{"compound": "NbVW", "space_group": "P4/nmm, No. 129", "method": "DFT (r2SCAN)", "interband ε2 (3 eV)": 20, "interband ε2 (5 eV)": 19}
{"compound": "Li2PdPtH6", "space_group": "R-3, No. 148", "method": "DFT (r2SCAN)", "interband ε2 (3 eV)": 5.1, "interband ε2 (5 eV)": 3.6}
{"compound": "YAg2Ga", "space_group": "P63/mmc, No. 194", "method": "DFT (r2SCAN)", "interband ε2 (0.5 eV)": 75, "interband ε2 (0.75 eV)": 32, "interband ε2 (1 eV)": 22, "interband ε2 (1.25 eV)": 15, "interband ε2 (1.5 eV)": 8.9, "interband ε2 (2 eV)": 13}
{"compound": "Nb3V2Si3", "space_group": "P63/mcm, No. 193", "method": "DFT (r2SCAN)", "interband ε2 (3 eV)": 18, "interband ε2 (5 eV)": 8.7}
{"compound": "LaAu2ZnAl2", "space_group": "P-3m1, No. 164", "method": "DFT (r2SCAN)", "interband ε2 (3 eV)": 14, "interband ε2 (5 eV)": 7.5}
{"compound": "Sr3Zn4Ge4", "space_group": "Immm", "method": "DFT (r2SCAN)", "interband ε2 (3 eV)": 21, "interband ε2 (5 eV)": 5.5}
{"compound": "La4AuGa3", "space_group": "Pmm2, No. 25", "method": "DFT (r2SCAN)", "interband ε2 (3 eV)": 7.4, "interband ε2 (5 eV)": 8.5}
{"compound": "Mg3ZrAu2", "space_group": "Pmc21, No. 26", "method": "DFT (r2SCAN)", "interband ε2 (0.5 eV)": 107, "interband ε2 (0.75 eV)": 69, "interband ε2 (1 eV)": 53, "interband ε2 (1.25 eV)": 33, "interband ε2 (1.5 eV)": 25, "interband ε2 (2 eV)": 20}
{"compound": "Y8CP3Te4", "space_group": "R-3m, No. 166", "method": "r2SCAN+rVV10", "interband ε2 (0.5 eV)": 9.1, "interband ε2 (0.75 eV)": 3.0, "interband ε2 (1 eV)": 2.5, "interband ε2 (1.25 eV)": 2.1, "interband ε2 (1.5 eV)": 1.9, "interband ε2 (2 eV)": 6.8}
{"compound": "Ir3AuBi8", "space_group": "R-3, No. 148", "method": "r2SCAN+rVV10", "interband ε2 (3 eV)": 18, "interband ε2 (5 eV)": 8.2}
{"compound": "CaZn10In", "space_group": "Pmmm, No. 47", "method": "DFT (r2SCAN)", "interband ε2 (0.5 eV)": 105, "interband ε2 (0.75 eV)": 91, "interband ε2 (1 eV)": 61, "interband ε2 (1.25 eV)": 45, "interband ε2 (1.5 eV)": 36, "interband ε2 (2 eV)": 23}
{"compound": "Ba2Pd6AuSi", "space_group": "C2/m, No. 12", "method": "DFT (r2SCAN)", "interband ε2 (0.5 eV)": 20, "interband ε2 (0.75 eV)": 22, "interband ε2 (1 eV)": 17, "interband ε2 (1.25 eV)": 16, "interband ε2 (1.5 eV)": 20, "interband ε2 (2 eV)": 19}
{"compound": "Sr3Pt8Au", "space_group": "R3m, No. 160", "method": "DFT (r2SCAN)", "interband ε2 (3 eV)": 13, "interband ε2 (5 eV)": 5.5}
{"compound": "SrCu4Sb2", "space_group": "R-3m, No. 166", "method": "DFT (r2SCAN)", "interband ε2 (3 eV)": 14, "interband ε2 (5 eV)": 7.8}
{"compound": "Sc3Cu2Ga7", "space_group": "R-3m", "method": "DFT (r2SCAN)", "interband ε2 (3 eV)": 22, "interband ε2 (5 eV)": 8.8}
{"compound": "Y2GaSnGe", "space_group": "Pmmn, No. 59", "method": "DFT (r2SCAN)", "interband ε2 (0.5 eV)": 41, "interband ε2 (0.75 eV)": 34, "interband ε2 (1 eV)": 28, "interband ε2 (1.25 eV)": 29, "interband ε2 (1.5 eV)": 23, "interband ε2 (2 eV)": 17}